| formula | symmetry | system | functional | remark | result |
|---|---|---|---|---|---|
| Ba$_{3}$W$_{2}$O$_{9}$ | R$\bar{3}$c | yttrium-for-barium substitution (YBa) | the study of a defect in HSE06 (with r2SCAN's lattice and size correction) | - | depth of the defect donor level from the conduction band edge (HSE06 hybrid functional) 1.19 eV; HSE06 acceptor ionisation energy of the defect, measured from the top of the valence band 3.89 eV; HSE06 depth of the defect's deepest level from the nearer band edge 1.19 eV |
| Cd$_{2}$OS | I$\bar{4}$2d | scandium-for-cadmium substitution (ScCd) | a hydrogen-like model (on r2SCAN's band mass) | a hydrogen-like estimate | depth of the defect donor level from the conduction band edge (HSE06 hybrid functional) 0.01 eV; HSE06 depth of the defect's deepest level from the nearer band edge 0.01 eV |
| Zn$_{2}$SnSiAs$_{4}$ | I$\bar{4}$ | gallium-for-zinc substitution (GaZn) | a hydrogen-like model (on r2SCAN's band mass) | a hydrogen-like estimate | depth of the defect donor level from the conduction band edge (HSE06 hybrid functional) 0.01 eV; HSE06 depth of the defect's deepest level from the nearer band edge 0.01 eV |
| Sc$_{2}$Ge$_{2}$O$_{7}$ | Fd$\bar{3}$m | tantalum-for-scandium substitution (TaSc) | the study of a defect in HSE06 (with r2SCAN's lattice and size correction) | - | depth of the defect donor level from the conduction band edge (HSE06 hybrid functional) 1.49 eV; HSE06 acceptor ionisation energy of the defect, measured from the top of the valence band 5.51 eV; HSE06 depth of the defect's deepest level from the nearer band edge 2.10 eV |
| CuGaOS | P2$_{1}$/c | hydrogen interstitial defect (H$_\text{i}$) | the study of a defect in HSE06 (with r2SCAN's lattice and size correction) | - | depth of the defect donor level from the conduction band edge (HSE06 hybrid functional) 0.34 eV; HSE06 acceptor ionisation energy of the defect, measured from the top of the valence band 1.03 eV; HSE06 depth of the defect's deepest level from the nearer band edge 0.34 eV; H⁺ interstitial formation energy at the valence band edge with respect to gas-phase H$_{2}$ (HSE06 hybrid functional) 0.77 eV |
| BaGa$_{4}$O$_{7}$ | C2/c | antimony-for-gallium substitution (SbGa) | the study of a defect in HSE06 (with r2SCAN's lattice and size correction) | - | depth of the defect donor level from the conduction band edge (HSE06 hybrid functional) 2.48 eV; HSE06 depth of the defect's deepest level from the nearer band edge 1.81 eV |
| Al$_{2}$WO$_{6}$ | P$\bar{3}$1m | rhodium-for-aluminum substitution (RhAl) | the study of a defect in HSE06 (with r2SCAN's lattice and size correction) | - | depth of the defect donor level from the conduction band edge (HSE06 hybrid functional) 2.73 eV; HSE06 acceptor ionisation energy of the defect, measured from the top of the valence band 3.32 eV; HSE06 depth of the defect's deepest level from the nearer band edge 1.12 eV |
| Mg$_{2}$CdSeS$_{2}$ | Cmc2$_{1}$ | sodium-for-magnesium substitution (NaMg) | the study of a defect in HSE06 (with r2SCAN+rVV10's lattice and size correction) | - | depth of the defect donor level from the conduction band edge (HSE06 hybrid functional) 2.75 eV; HSE06 acceptor ionisation energy of the defect, measured from the top of the valence band 0.69 eV; HSE06 depth of the defect's deepest level from the nearer band edge 0.69 eV |
| I-phase Cu$_{2}$MoS$_{4}$ | - | silver interstitial defect (Ag$_\text{i}$) | the study of a defect in HSE06 (with r2SCAN+rVV10's lattice and size correction) | - | depth of the defect donor level from the conduction band edge (HSE06 hybrid functional) 0.50 eV; HSE06 depth of the defect's deepest level from the nearer band edge 0.50 eV |
| orthorhombic inverse perovskite Ca$_{3}$GeO | Pnma | phosphorus-for-germanium substitution (PGe) | a hydrogen-like model (on r2SCAN's band mass) | a hydrogen-like estimate | depth of the defect donor level from the conduction band edge (HSE06 hybrid functional) 0.00 eV; HSE06 depth of the defect's deepest level from the nearer band edge 0.00 eV |
| Zn2SiO4-III | Pnma | Co on Zn's site | the study of a defect in HSE06 (with r2SCAN's lattice and size correction) | - | depth of the defect donor level from the conduction band edge (HSE06 hybrid functional) 3.58 eV; HSE06 depth of the defect's deepest level from the nearer band edge 1.12 eV |
| ZrTi2O6 | P1 | interstitial Cu | the study of a defect in HSE06 (with r2SCAN's lattice and size correction) | - | depth of the defect donor level from the conduction band edge (HSE06 hybrid functional) 0.75 eV; HSE06 depth of the defect's deepest level from the nearer band edge 1.44 eV |